DFT results

* Ga3Ru4Zr (space group R-3m): r2SCAN (remark: metallic, and in good metals electrons carry most of the heat) K/μ 2.34, longitudinal sound velocity 5.77 km/s, S-wave velocity V_S 3.01 km/s, average sound velocity 3.37 km/s, Debye characteristic temperature 412 K, minimum lattice thermal conductivity κ_min 1.1 W/m·K
* Sn5CaTe6 (space group C2/m): r2SCAN+rVV10 K/μ 1.61, longitudinal sound velocity 3.72 km/s, S-wave velocity V_S 2.17 km/s, average sound velocity 2.40 km/s, Debye characteristic temperature 225 K, minimum lattice thermal conductivity κ_min 0.44 W/m·K
* Ca4(CN2)N2 (space group Pnma): r2SCAN K/μ 2.23, longitudinal sound velocity 6.51 km/s, S-wave velocity V_S 3.45 km/s, average sound velocity 3.86 km/s, Debye characteristic temperature 460 K, minimum lattice thermal conductivity κ_min 1.2 W/m·K
* Ga3ZnAu4La2 (space group P-4m2): r2SCAN (remark: metallic, and in good metals electrons carry most of the heat) K/μ 3.41, longitudinal sound velocity 3.62 km/s, S-wave velocity V_S 1.67 km/s, average sound velocity 1.88 km/s, Debye characteristic temperature 203 K, minimum lattice thermal conductivity κ_min 0.51 W/m·K